Simulation summary

According to r²SCAN on HSE06 geometries, an Y dopant on a Hf site in ferroelectric orthorhombic HfO₂ (charge 0, spin 1/2, about C1 symmetry, nucleus: Hf with 7 O at 2.02 to 2.22 Å, 2.2 Å from the atom with the most spin) (remark: a lower, rearranged state exists; the defect's images may have set the spin's place; the electron may be partly the host's own; the isotropic part lacks core polarization) has a Hf-177 isotropic HFCC of -20.7 MHz and an axial part (A∥ − A_iso)/2 of the ¹⁷⁷Hf hyperfine tensor of -0.63 MHz.